When Ag₃AuC₄N₄S₄ (Pm) is calculated with PET-OMAD-S+D3(BJ) (machine-learned potential) (remark: doubtful: it relaxed to a cell whose proportions differ from the given one's by over 8%), the highest zone-centre vibration of the computed cell is 2168 cm⁻¹ and the energy of mixing from AgCNS and AuCNS in the Pnnm structure is 6.008 meV/atom.
When InAl4BSb6 (P3m1) is calculated with LDA+SOC (remark: doubtful: it includes the strain energy of another functional's geometry), the formation energy is 0.08 eV per atom.
We ran DFT-HSE06 on Y3N (R-3c) and found that its calculated band gap is 0.00 eV.
We ran MACE-MPA-0 (machine-learned potential) on LuScTe (P4/nmm) and found that its lowest optical phonon at the zone centre (negative if imaginary) is 61.95 cm⁻¹.
We ran DFT-r2SCAN on CuAl₂S₃Br (Cm) (remark: doubtful) and found that its mean electron effective mass is 0.58 electron masses.
We ran DFT-r2SCAN on Pb₃CGe₂ (I4̄m2) and found that its lowest optical phonon at the zone centre (negative if imaginary) is 28.66 cm⁻¹.
We ran DFT-PBEsol on ordered KCaI₂.₅Br₀.₅ (Amm2) and found that its hole mass (harmonic mean over directions) is 0.905 m_e, its shear modulus (Hill average) is 8.36 GPa, its Young's modulus (Hill average) is 21.58 GPa, its highest zone-centre vibration of the computed cell is 198.6 cm⁻¹, its energy of mixing from KCaBr3 and KCaI3 in the Cmcm structure is -2.590 meV/atom and its Poisson's ratio (Hill average) is 0.290.
When NaGdSe2 (R-3m) (-2.4% biaxial strain in the (0001) plane, other dimensions held) is calculated with DFT-PBEsol, the lowest optical phonon at the zone centre (negative if imaginary) is 116.8 cm⁻¹.
We ran PBEsol+D3(BJ) on ordered ZnS₀.₅Se₀.₂₅Te₀.₂₅ (Amm2) and found that its volume is 21.4 Å³ per atom.
When Na₂Li₂TiO₄ (C2/m) is calculated with DFT-r2SCAN, the density is 2.914 g/cm³, the mean distance to the nearest neighbour is 1.990 Å, the lattice constant a is 10.77 Å, the lattice constant b is 3.069 Å, the lattice constant c is 7.574 Å and the β of the conventional cell is 128.6 °.
We ran PET-OMAD-S (machine-learned potential) on MoPd₃ (P6₃/mmc) and found that its volume is 14.6 Å³ per atom.
When B2 MnZn (Pm-3m) is calculated with optB88-vdW+SOC, the net magnetic moment is 1.51 μB per atom.